pyrite-type RuTe<sub>2</sub>(110) with a zircon-type HfSiO<sub>4</sub>(101) overlayer
functional: r2SCAN+rVV10
work of separation: 0.66 J m-2
minimum atom–atom distance between film and substrate: 2.17 Å
interface dipole Δ: -0.65 eV

interface of AlPSb (31.25% Sb) with Ge, (110) orientation, at the in-plane lattice constant of Ge
functional: HSE06 with spin–orbit coupling
remark: this method failed a lab check: barrier for electrons
conduction-band offset (Ge minus AlP<sub>0.6875</sub>Sb<sub>0.3125</sub>): 0.181 eV

cubic HfO<sub>2</sub>(111) with an orthorhombic BaAg<sub>2</sub>(112) overlayer
functional: r2SCAN+rVV10
minimum atom–atom distance between film and substrate: 2.48 Å
interface dipole Δ: -0.45 eV

triclinic HfZrO<sub>4</sub>(001) [baddeleyite (001)] with a hexagonal YCuO<sub>2</sub>(10-10) overlayer
functional: r2SCAN+rVV10
work of separation: 1.93 J m-2
minimum atom–atom distance between film and substrate: 1.85 Å
interface dipole Δ: -1.15 eV

Ni(001) on TaN(10−11) (ε-TaN structure)
functional: r2SCAN+rVV10
work of separation: 3.83 J m-2
adhesion energy W<sub>ad</sub> (capped at twice the metal's surface energy): 3.83 J m-2
equilibrium contact angle: 72 deg
film–substrate separation: 1.41 Å

Al<sub>0.6</sub>Mg<sub>0.4</sub>O<sub>1.3</sub>/GaN stack
functional: r2SCAN
remark: a learned potential made the glass
volumetric mass density of the gate dielectric: 2.862 g/cm3
insulator ε<sub>∞</sub>: 2.675

P-3m1 MgI2(01-11) on Cmcm BaZnOS(010)
functional: r2SCAN+rVV10 with HSE06 band edges
valence-band offset (MgI<sub>2</sub> minus BaZnOS): -0.18 eV
conduction-band offset (MgI<sub>2</sub> minus BaZnOS): 0.58 eV

trigonal HfS<sub>2</sub>(0001) with a trigonal Ta<sub>2</sub>C(0001) overlayer
functional: r2SCAN+rVV10
remark: this method failed a lab check: work of separation
work of separation: 1.87 J m-2

P6/mmm LaGa2(10-11) on Pm-3m BaNbO3(110)
functional: r2SCAN+rVV10
work of separation: 1.64 J m-2
minimum atom–atom distance between film and substrate: 2.29 Å
contact potential difference: 0.60 eV

hexagonal LaCu<sub>2</sub>(10-10) with a tetragonal FePt(100) overlayer
functional: r2SCAN+rVV10
work of separation: 4.20 J m-2
minimum atom–atom distance between film and substrate: 2.40 Å
contact potential difference: 0.49 eV

CuAu(101)–HfO<sub>2</sub>(001) (tetragonal zirconia structure) interface
functional: r2SCAN+rVV10
film–substrate separation: 2.12 Å

trigonal CaZn<sub>2</sub>As<sub>2</sub>(0001)/tetragonal YPO<sub>4</sub>(100)
functional: r2SCAN+rVV10 with HSE06 band edges
valence-band offset (CaZn<sub>2</sub>As<sub>2</sub> minus YPO<sub>4</sub>): 4.65 eV
conduction-band offset (CaZn<sub>2</sub>As<sub>2</sub> minus YPO<sub>4</sub>): -2.01 eV

Ni<sub>2</sub>P/GaN(000-1) interface
functional: r2SCAN with HSE06 band edges
remark: this method failed its lab check
Schottky barrier Φ<sub>n</sub>: 0.61 eV
Schottky barrier Φ<sub>p</sub>: 2.55 eV

tetragonal TaO<sub>2</sub>(100) with an orthorhombic BiTi<sub>8</sub>O<sub>7</sub>(010) overlayer
functional: r2SCAN+rVV10
work of separation: 1.83 J m-2
minimum atom–atom distance between film and substrate: 1.92 Å
contact potential difference: -1.47 eV

chalcopyrite MgGeP<sub>2</sub>(110) with an orthorhombic YGe(001) overlayer
functional: r2SCAN+rVV10
minimum atom–atom distance between film and substrate: 2.53 Å
interface dipole Δ: -1.47 eV

TiO<sub>2</sub>(112) [I4<sub>1</sub>/amd]/orthorhombic Sb<sub>2</sub>S<sub>3</sub>(100)
functional: r2SCAN+rVV10 with HSE06 band edges
valence-band offset (TiO<sub>2</sub> minus Sb<sub>2</sub>S<sub>3</sub>): -2.62 eV
conduction-band offset (TiO<sub>2</sub> minus Sb<sub>2</sub>S<sub>3</sub>): -0.81 eV